Calculated properties

HSEsol gives CsAcF4 [P4/mmm] (+3% uniaxial strain along [001]) a calculated smallest direct gap of 8.050 eV.

HSE06 predicts that the Nb-V-Fe compound Nb<sub>2</sub>V<sub>3</sub>Fe [R-3m, No. 166] (biaxial ε<sub>∥</sub> = +3%, (0001) plane) (remark: doubtful: the k-mesh, or the interpolation on it, may be too coarse) has a density of states within about 0.2 eV of the Fermi level of 0.468 states/eV per atom.

r²SCAN predicts that the vanadium molybdenum boride VMo<sub>2</sub>B<sub>2</sub> [P4/mbm, No. 127] has a density of states within about 0.2 eV of the Fermi level of 0.464 states/eV per atom.

r2SCAN+D3(BJ) predicts that ordered VI<sub>0.25</sub>Br<sub>1.75</sub> [P3m1, No. 156] (remark: not the ground state) has a volume of 26.6 Å³/atom.

PBEsol predicts that the indium aluminum phosphide In<sub>5</sub>Al<sub>2</sub>P<sub>7</sub> [R3m, No. 160] has an energy of formation of -0.29 eV/atom.

LDA gives the Mg-Zr-Cu-Ag compound MgZrCuAg [F-43m, No. 216] a volume of 16.6 Å³/atom.

r²SCAN gives ZrV2N3 [R32] a density of states within about 0.4 eV of the Fermi level of 0.457 states/eV per atom.

WC predicts that the scandium copper silicide Sc<sub>2</sub>CuSi<sub>2</sub> [P4/mbm, No. 127] has a volume of 16.2 Å³/atom.

PBEsol gives the sodium thallium zinc sulfide NaTlZnS<sub>2</sub> [C2/m, No. 12] (at the lattice parameters of NaTlCdS<sub>2</sub>) (remark: doubtful) a static permittivity of 15.0.

HISS gives ordered Ba<sub>0.5</sub>Ca<sub>0.5</sub>MoN [P-4m2, No. 115] a density of states within about 0.2 eV of the Fermi level of 0.304 states/eV per atom.

r²SCAN gives Rb<sub>2</sub>TeBr<sub>4</sub>I<sub>2</sub> [C2/m, No. 12] a mean distance from the Rb site to its 5 nearest neighbours of 3.652 Å.

LDA predicts that Sr3As2 [P-3m1] (remark: doubtful) has a static permittivity of 17.7.

r2SCAN+SOC gives the cesium silver telluride CsAgTe [P-6m2, No. 187] a volume of 37.8 Å³/atom.

r²SCAN predicts that the sodium lithium cadmium oxide NaLiCdO<sub>2</sub> [P3m1, No. 156] (biaxial ε<sub>∥</sub> = +3%, (11-20) plane) has a static permittivity of 10.6.

GAM predicts that TiGeSi [Fdd2, No. 43] has a density of states within about 0.2 eV of the Fermi level of 0.358 states/eV per atom.

WC predicts that the indium gold antimonide In<sub>3</sub>AuSb<sub>4</sub> [I-42m, No. 121] has a volume of 33.8 Å³/atom.

PET-OMat-S (machine-learned potential) predicts that InGa<sub>3</sub>BAs<sub>5</sub> [R3m, No. 160] has a lowest optical phonon at the zone centre (negative if imaginary) of 34.71 cm⁻¹.

LDA gives Hf<sub>2</sub>CN [Pnnm, No. 58] a density of states within about 0.2 eV of the Fermi level of 0.326 states/eV per atom.

SevenNet-0 (machine-learned potential) gives the strontium iridium oxide Sr<sub>2</sub>IrO<sub>3</sub> [Immm, No. 71] (at the lattice parameters of Ba<sub>2</sub>IrO<sub>3</sub>) (remark: without LO-TO splitting) a top optical phonon of 453 cm-1.

r²SCAN gives the Ti-Fe compound Ti<sub>4</sub>Fe [I4/m, No. 87] (at 6 gigapascals) a change in volume of -4.032 %.

HSE06 predicts that Ti4MoCu3 [P4/mmm] (remark: doubtful) has an energy of formation of -0.07 eV/atom.

rVV10 predicts that Sb2Se3S [Cm] has a bulk modulus of 26 GPa.

PBEsol predicts that the hafnium copper sulfide HfCu<sub>3</sub>S<sub>4</sub> [P-43m, No. 215] has a longitudinal speed of sound in a polycrystal of 3.510 km/s, a transverse speed of sound in a polycrystal of 1.931 km/s and an elastic Debye temperature of 234.8 K.

HSE06 predicts that Ta4Nb4NiPd3 [I4mm] (at 1.5 GPa) has a volume of 16.4 Å³/atom.